We ran MACE-MPA-0 (machine-learned potential) on CsCl-type HfRu (-3% biaxial strain in the (110) plane) and found that its energy difference ΔE with respect to the unstrained lattice is 32.90 meV per atom and its mean in-plane stress σ_∥ (positive = tensile) is -10.74 GPa. When Cu3Au-type ZrIr3 is calculated with LDA, the N(E) within ~0.2 eV of E_F is 0.720 states/eV per atom and the Fermi velocity averaged over the Fermi surface is 4.993 10⁵ m/s. We ran MACE-MPA-0 (machine-learned potential) on a sheet of Ta3MoSe8 and found that its heat of formation is -0.8 eV/atom. We ran r2SCAN on WAl [Cmmm] and found that its average volume per atom is 15 Å3/atom. We ran HSE06 on In2BAlN4 [I-4] and found that its calculated direct gap E_g,dir is 2.638 eV. When Ga2AlAs3 [Imm2, #44] (-1.6% biaxial strain in the (001) plane) is calculated with GFN1-xTB (tight binding) (remark: without LO-TO splitting), the top zone-centre optical mode is 337 cm^-1. We ran PBE on LaBiAl2O6 [I-42m, #121] and found that its lattice parameter a is 5.377 Å, its lattice constant c is 7.691 Å, its density is 7.435 g cm⁻³ and its average distance from each atom to its closest neighbor is 2.039 Å. When PtSeTe [P3m1, #156] (at 1.5 GPa) is calculated with PBE+D3(BJ), the average volume per atom is 21 Å3/atom.